Calculated properties

According to DFT (LDA), parallel bilayer MoSi₂N₄ sliding AbBcBbA BcCaCcB → AbBcBbA CaAbAaC (sites lettered from the bottom, anions in capitals) (under a vertical pressure of 2 GPa, sites lettered from the bottom, anions in capitals) (remark: the same calculation in r2SCAN+rVV10 missed its lab check) has a width of a shear domain wall in the Frenkel–Kontorova model of 5.80 nm.